Formula & Case & Method & Remark & Energy relative to the bulk β (C2/m) phase and free H2O at 0 K [meV per cation] & Energy of the crystal that it was cut from relative to the bulk β (C2/m) phase [meV per cation] \\
\hline
unsupported 8-cation-layer slab model of the (01-12) surface of α-Ga2O3 (corundum, R-3c) & indexing cell 5.0 Å × 5.0 Å × 13.4 Å, H2O uptake of 3 per 27 Å² per side & one-shot HSE06 on r²SCAN+rVV10 orbitals and geometries & not checked against measurements & -16.6 & 72.4 \\